Simulation summary

Calculations on hexagonal Ir3P2SiZr3 [P-62m, hexagonal] with r2SCAN (remark: the magnetic order is undecided) yield a largest local moment of 0.12 Bohr magnetons, a magnetization of 0.05 T, a magnitude of the spin polarization at the Fermi level of 9 % and an energy by which FM order is favored over the best competing order of 3.3 meV per magnetic atom. As measured, FeRh (CsCl type, Pm-3m) has an ordered moment of 3.2 μB (for Fe, antiferromagnetic phase, neutron diffraction). As measured, FeRh (CsCl-type, Pm-3m) has a saturation moment per atom of 1.85 μB (polycrystal, 52.0 at.% Rh; high-temperature ferromagnetic phase, extrapolated to 0 K, magnetization). With r2SCAN, we obtain for FeRh [P4/nmm] a largest local moment of 3.45 Bohr magnetons, a magnetization of 1.88 T, a magnitude of the spin polarization at the Fermi level of 64 % and an energy by which FM order is favored over the best competing order of 28.2 meV per magnetic atom. With r2SCAN, we obtain for Sr4CrO6 [R-3c] (remark: the magnetic order is undecided) a largest local moment of 1.68 Bohr magnetons, a magnetization of 0.15 T and an energy by which FM order is favored over the best competing order of 0.6 meV per magnetic atom. Calculations on tetragonal HfSnY [P4/nmm, tetragonal] with r2SCAN (remark: the magnetic order is undecided) yield a largest local moment of 0.07 Bohr magnetons, a magnetization of 0.01 T, a magnitude of the spin polarization at the Fermi level of 14 % and an energy by which FM order is favored over the best competing order of 0.0 meV per magnetic atom. Measurements on Fe2TiO4 (Fd-3m) find a saturation moment per atom of 0.0514 μB (spinel). Measurements on Fe2TiO4 (phase not stated) find an ordered moment of 4.2 μB (for Fe, 4.2 K). With HSE06, we obtain for Fe2TiO4 [Fd-3m] a largest local moment of 3.47 Bohr magnetons, a magnetization of 0.00 T and an energy by which FM order is favored over the best competing order of -2 meV per magnetic atom. With r2SCAN, we obtain for tetragonal CsGdNi4Si4 [P4/mmm, tetragonal] (remark: the magnetic order is undecided) a largest local moment of 7.16 Bohr magnetons, a magnetization of 0.00 T, a magnitude of the spin polarization at the Fermi level of 0.00 % and an energy by which FM order is favored over the best competing order of -2 meV per magnetic atom. Calculations on Cu(HSO4)2 [P21/c] with r²SCAN+U (remark: the magnetic order is undecided) yield a largest local moment of 0.78 Bohr magnetons, a magnetization of 0.08 T and an energy by which FM order is favored over the best competing order of 0.0 meV per magnetic atom. With r²SCAN+U, we obtain for LiMg12Ni4TcO18 [P4/nmm] (remark: the magnetic order is undecided) a largest local moment of 1.68 Bohr magnetons, a magnetization of 0.00 T and an energy by which FM order is favored over the best competing order of -37 meV per magnetic atom.